- monoclinic HfO₂, complex formed by calcium incorporated on the hafnium sublattice and carbon incorporated on the oxygen sublattice, charge -1, spin 1/2, on the O site with 3 Hf at a mean 2.08 Å, about C1 symmetry, nucleus: O with 4 Hf at 2.11 to 2.23 Å, 2.69 Å from the atom with the most spin: r²SCAN on HSE06 geometries quadrupole coupling eQVzz/h of ¹⁷O -0.87 MHz, net spin on the atom (in its Voronoi cell) 0.014 electrons
- In-Zn-O in the amorphous phase (In:Zn at. ratio 5:1), O atom (bonded to 3 In; 3.46 Å from the defect) at an O vacancy (charge +2; the missing O was bonded to 3 In; nearest metals In at 2.3 Å, In at 2.5 Å, In at 3.0 Å, In at 3.6 Å and In at 3.7 Å): r2SCAN meta-GGA (remark: not checked against measurements; a learned potential made the glass; includes a lasting rearrangement of the glass; without the cell's charged background, about 0.2 eV higher per unit of positive charge; with the core hole its sign may differ) initial-state O 1s binding-energy shift (relative to its element's mean in the defect-free film) -0.32 eV, initial-state O 1s binding-energy shift (relative to the same atom without the defect) -0.20 eV
- wurtzite-phase Al₀.₆₇Sc₀.₃₃N(0001) layer between two molybdenum (110) contacts held at the same potential, 8 cation planes thick, ordered alloy with zigzag chains of the rarer cation, bcc Mo strained to fit the film, single domain, with In in place of all the outermost cations at its top interface, polarized away from the top interface: LDA on r²SCAN+rVV10 geometries (remark: the same calculation in HSE06 missed its lab check; an interface reacted) electron barrier (interface that the polarization points away from) 1.15 eV, electron barrier (interface that the polarization points toward) 1.04 eV, hole barrier (interface that the polarization points away from) 1.51 eV, hole barrier (interface that the polarization points toward) 1.62 eV
- aqueous-phase conversion of [WO₂(C₂O₄)(OH)(H₂O)]⁻ to [WO₂(C₂HO₄)(C₂O₄)(H₂O)]⁻ by C₂H₂O₄ with release of H₂O, ligand, in any protonation state: oxalate: ωB97M-V/C-PCM//B3LYP-D4 with no outer waters (remark: not checked against measurements, and ωB97M-V/SMD's mean absolute error on binding constants is 9.3 log units) log10 of the equilibrium constant at 25 °C -1.9
- aqueous-phase rupture of the Si-H bond of the Si model Si(SiH₃)F₂-H by F⁻ accompanied by NH₄⁺, extra explicit H2O: 3, etchant: 1 mol/L, preassociated, mechanism: associative: ωB97M-V/SMD//B3LYP-D4 (remark: this method missed its lab check; the change with temperature is unreliable) Gibbs energy barrier at 80 °C (largest rise from the reactants or any minimum reached first, even off the path) 92.1 kJ/mol, log10 of the Eyring rate per bond in s⁻¹ (80 °C, 1 mol/L of preassociated etchant) -0.8
- AlAs (F4̄3m, #216), fully relaxed (001)[110] shear deformation: r2SCAN meta-GGA (remark: on a coarse k-mesh that may miss the band edges) band gap (at r2SCAN's highest stress) 0.00 eV
- reaction Si3H8* → SiH3SiH2* + SiH3* on Ni/Si-terminated NiSi(111) precovered with 1.9 (EtCp) per nm², periodic surface cell of 1.54 square nanometres: harmonic transition-state theory on rev-vdW-DF2 (remark: this method missed its lab check on clean surfaces' barriers; the barrier may be too high, as the path starts above the reactants' lowest state; the saddle has no imaginary mode on a rigid slab; an earlier saddle may be higher) log10 of the forward rate constant in s⁻¹ (200 °C) 4.8, log10 of the forward rate constant in s⁻¹ (300 °C) 6.1, log10 of the forward rate constant in s⁻¹ (400 °C) 7.0, log10 of the backward rate constant in s⁻¹ (300 °C, per site at unit coverages) -6.0, log10 of the reaction probability per collision from the gas (300 °C, if the layer doesn't block it) -5.9
- a free-standing (100) film of 6 cation layers cut from polar orthorhombic (Pca21) Hf0.5Zr0.5O2, polar axis c, Hf and Zr in alternate planes, 1×2 cell, bare, doped with 2 In for Hf and 1 O vacancy per 51 Å² cell, dopants in the second cation layer at the face with the lower vacuum level before doping: r²SCAN on r²SCAN+rVV10 geometries (remark: the same calculation in r2SCAN+rVV10 missed its lab check; the doped film is only metastable with the dopants in the middle; includes a rearrangement of a face with the dopants in the middle) segregation energy from the film's middle (negative if favorable) -0.058 eV per In
- GaAlAs2 (P-4m2) with S on 3.12% of the As sites (6.8×10²⁰ cm⁻³), ordered alloy, periodic array of neutral dopants, at the undoped r2SCAN lattice: r2SCAN meta-GGA (remark: not checked against measurements; rough, as the carriers share unlike valleys) mean linear lattice strain if the cell were freed -0.002 %, lattice strain along c if the cell were freed 0.021 %, lattice strain perpendicular to c if the cell were freed -0.014 %, linear lattice strain per dopant density -0.03 Å³, calculated change in the band gap from the dopants' lattice strain alone 0.000 eV
- Al₂O₃ on (110)-oriented In₀.₅Ga₀.₅As, As atom (bonded to 1 Si at 2.42 Å, 1 Ga at 2.49 Å and 1 In at 2.67 Å; bonded to the added Si; 0.6 Å into the In0.5Ga0.5As from the interface) at a Ga dangling bond (backed by three As) with Si in place of the Ga (charge +1; spin moment 1 μB; 1.0 Å into the In0.5Ga0.5As from the interface) in a stack: PBEsol ΔSCF on HSE06 geometries (remark: atoms' shifts narrowly missed their lab check; one small model of the interface; the alloy is an ordered stand-in; the mean of any spin-split line) core-level As 3d binding-energy shift (relative to the mean line inside the In0.5Ga0.5As without the defect) 0.24 eV
- Pt adatom on Pt(111), 1.5% biaxial tension: transition-state theory on RPBE with PBEsol's prefactor (remark: not checked against measurements) rate per path of hopping in the easiest direction (25 °C) 2.7e+06 s⁻¹, rate per path of hopping in the easiest direction (100 °C) 4.2e+07 s⁻¹, rate per path of hopping in the easiest direction (250 °C) 9.6e+08 s⁻¹, rate per path of hopping in the easiest direction (400 °C) 5.4e+09 s⁻¹
- Al at the coincidence interface of Cu(111) with W(110), one solute atom per 1.11 nm², matched at 10:8 surface cells, rotated by 5.3°, W strained by -0.3% and -2.3%: GGA-PBEsol (remark: not checked against measurements; an idealized interface, with no sites tried inside the W) segregation energy from a substitutional site in bulk Cu (negative if bound) (most stable site) -0.13 eV
- gas-phase TS for protolytic formation of W(OH)₃Cl₃ from W(OH)₂Cl₄ and H₂O with release of HCl, singlet PES: ωB97X-D3(BJ) magnitude of the imaginary frequency 631 cm-1, total Hirshfeld charge on the first reactant's atoms -0.02 e
- thermal ALD of Ni on Ni(111) from Ni(CO)4, then O3, doses: 10 Pa for 2 s then 100 Pa for 10 s, with 5 s purges: a mean-field microkinetic model on rev-vdW-DF2 (worse than guessing on published processes) (remark: this model missed its lab check; the growth of metal is probably false, as such processes give oxides; may miss an oxide, with no Hubbard U; the model has no sink for the precursor's carbon, so any that stays limits growth; no sign that the precursor is stable; saturation is unsure, as dense layers rebuild the surface; rests on which adsorbates are assumed to crowd each other; the film may be impure) highest temperature of the ALD window (scanned from 50 to 400 °C) 75 °C
- CH₃C(O)OOH + Si(OH)₃(SiH₂PH₂) → CH₃COOH + Si(OH)₃(OSiH₂PH₂) (in water), non-ionized species at 1 mol·L⁻¹ in pure water, solvent not modeled explicitly: PBE0-D3(BJ)/SMD//B3LYP-D4 (remark: checked against only a few measurements) Gibbs energy of reaction at 25 °C -524.4 kJ/mol
- gaseous MgH(tBu), name: (tert-butyl)hydridomagnesium: binary-encounter-Bethe (BEB) theory on G0W0 levels//ωB97X-D3(BJ) (remark: not checked against measurements) electron-impact ionization rate coefficient (Maxwellian electrons, kT = 2 eV) 7.1e-16 m³/s, electron-impact ionization rate coefficient (Maxwellian electrons, kT = 3 eV) 4.8e-15 m³/s, electron-impact ionization rate coefficient (Maxwellian electrons, kT = 5 eV) 2.7e-14 m³/s, electron-impact ionization rate coefficient (Maxwellian electrons, kT = 10 eV) 1.3e-13 m³/s
- reaction of TiBr₃Cl with HCl to form TiBr₂Cl₂ and HBr in the gas phase: PBE0-D3(BJ)//ωB97X-D3(BJ) (remark: the same calculation in ωB97M-V missed its lab check on activation energies) activation enthalpy at 298 K (from separated reactants, singlet path) 42.6 kJ/mol
- bare C54-TiSi2(001), surface Ti atom (bonded to 8 Si, and to P of the adsorbate; 0.1 Å below the adsorbate-free surface's top heavy atom) beside intact adsorbed PCl3, coverage 0.64 per nm²: r²SCAN ΔSCF on r²SCAN+rVV10 geometries (remark: its lab check passed, but had no case like this; the thin slab distorts; the surface is metastable, as it has a lower form; its calibration, in a metal, may not carry over; at best metastable, as a reacted form is lower) core-level Ti 2p3/2 binding energy (from the Fermi level, calibrated to one measured line) 453.41 eV
- reaction Rh(EtCp)(cod)* → Rh(cod)* + (EtCp)* on Rh(100), cod: 1,5-cyclooctadiene: harmonic transition-state theory on RPBE//rev-vdW-DF2 (remark: only an estimate, as no saddle converged) log10 of the backward rate constant in s⁻¹ (300 °C, per site at unit coverages) -12.4, log10 of the reaction probability per collision from the gas (300 °C) -12.0
- cubic diamond (C), complex formed by a substitutional nitrogen dopant and a substitutional beryllium dopant, charge +1, spin 1, about C3v symmetry, nucleus: C with 4 C at 1.54 to 1.55 Å, 2.43 Å from the atom with the most spin, mean of 6 alike: HSE06 hybrid DFT isotropic ¹³C hyperfine coupling a 6.55 MHz, axial ¹³C hyperfine coupling b (A∥ = a + 2b) 2.51 MHz, net spin on the atom (in its Voronoi cell) 0.035 electrons, net s spin on the atom (in its PAW sphere) 0.003 electrons, net p spin on the atom (in its PAW sphere) 0.025 electrons
- fluorinated α-Al2O3(0001), with 10.2 F per nm², ligand transfer F* + Hhfac → hfac* + HF, which hands hfac to a top Al atom (originally bonded to 2 O and 2 F), 1.37 nm² cell: RPBE//r²SCAN+rVV10 (remark: not checked against measurements; the starting site has a lower form) energy of the most strongly bound state found (relative to the separated reactants) 0.15 eV, reaction energy (from the most strongly bound state found to the separated products) 0.15 eV
- beta-Si₃N₄, complex formed by phosphorus incorporated on the silicon sublattice and magnesium incorporated on the silicon sublattice, charge +1, spin 1, about C1 symmetry, nucleus: Si with 4 N at 1.71 to 1.74 Å, 1.74 Å from the atom with the most spin: HSE06 hybrid DFT net spin on the atom (in its Voronoi cell) 0.005 electrons, net s spin on the atom (in its PAW sphere) -0.003 electrons, net p spin on the atom (in its PAW sphere) -0.007 electrons, net d spin on the atom (in its PAW sphere) 0.008 electrons
- a shorted capacitor of tetragonal (P4mm) KNbO3 (001) between Au(001) electrodes, 16 cation planes thick, ending in NbO2 below and KO above, fcc Au strained to fit the film, abrupt single-domain model, polarized toward the top interface, reached by spontaneous reversal from the opposite polarity: LDA on r²SCAN+rVV10 geometries (remark: the same calculation in HSE06 missed its lab check; sensitive to the k-mesh; a band edge is near the Fermi level in r2SCAN+rVV10, so carriers may spill into the film) electron barrier (interface that the polarization points away from) 0.05 eV, electron barrier (interface that the polarization points toward) 1.19 eV, hole barrier (interface that the polarization points away from) 1.49 eV, hole barrier (interface that the polarization points toward) 0.34 eV
- gallium dangling bond back-bonded to three N atoms with an O atom added, near the interface of Al₂O₃ on Al₀.₂₅Ga₀.₇₅N(0001), 0.8 Å from the Al₂O₃/Ga-face Al₀.₂₅Ga₀.₇₅N(0001) interface (interface 1), on the Al₀.₂₅Ga₀.₇₅N side: HSE06 hybrid DFT (remark: one site in one model; shallow levels aren't counted; a lower structure may be missing; the passivant also bonds to other atoms) stable charge with the Fermi level at the VBM of Al0.25Ga0.75N 1 e, stable charge with the Fermi level at the CBM of Al0.25Ga0.75N -1 e